Calculated properties

| compound | space group | method | result |
|---|---|---|---|
| monoclinic mercury(II) arsenate | P2<sub>1</sub>/c | r²SCAN | bulk modulus 52 GPa |
| rhombohedral Hf<sub>2</sub>VIr<sub>3</sub> | R-3m | r²SCAN | formation energy -0.87 eV/atom |
| orthorhombic BiInTe | Pnma | r2SCANh | volume 36.1 Å³/atom |
| monoclinic Ag<sub>2</sub>SiS<sub>3</sub> | Cc | r²SCAN | formation energy -0.46 eV/atom |